crystal & symmetry & case & theory & result \\
\hline
MgO2 & Pa-3 & - & WC & volume 9.6 Å³/atom \\
tetragonal LaBiO$_{2}$Te & I4mm & - & LDA & lowest optical phonon at the zone centre (negative if imaginary) 61.87 cm⁻¹ \\
kawazulite (Bi$_{2}$Te$_{2}$Se) & - & -3% uniaxial strain along [1-100] & LDA & energy relative to the unstrained cell 5.284 meV/atom; uniaxial stress, positive in tension -1.781 GPa \\
SrCuP & P-6m2 & - & LDA & volume 19.4 Å³/atom \\
monoclinic SnCl$_{2}$ (tin chloride) & C2/m & +2.4% biaxial strain in the (100) plane & LDA & energy relative to the unstrained cell 1.705 meV/atom; mean in-plane stress, positive in tension 0.454 GPa \\
As1 Br6 Li2 Rb1 & #148 & - & r2SCAN+SOC & hole mass (harmonic mean over directions) 2.657 m_e \\
SnGe & P3m1 & +1.5% biaxial strain in the (11-20) plane & HSE06 & theoretical band gap 0.19 eV \\
tetragonal Mg-Y-Hg-Au compound Mg$_{2}$Y$_{2}$HgAu$_{3}$ & I4mm & - & HSE06 & lowest optical phonon at the zone centre (negative if imaginary) 46.35 cm⁻¹ \\